Calculated properties

formula & space group & method & remark & formation energy referenced to the P4̄m2 phases of La₂MnCoSi₂ and La₂FeCoSi₂ [meV per atom] \\
\hline
La4MnFeCo2Si4 & I-42m & WC & doubtful: it includes the strain energy of another functional's geometry & -1.259 \\